* α-cristobalite SiO$_2$(101) with a single-silanol surface concentration of 4.9 × 10¹⁴ cm⁻², reaction O-H* + SiF4 → O-SiF3* + HF (first ligand exchange), periodic cell with a 1.63 nm² cross section: HSE06-D3(BJ)//r2SCAN+rVV10 (remark: r2SCAN+rVV10 missed its lab check on barriers) activation barrier (from the adsorbed state) 0.86 eV, transition-state energy (relative to the separated reactants) 0.54 eV, reverse barrier (from the adsorbed products) 0.87 eV, overall barrier (largest rise from any state to a later one, desorption included) 0.86 eV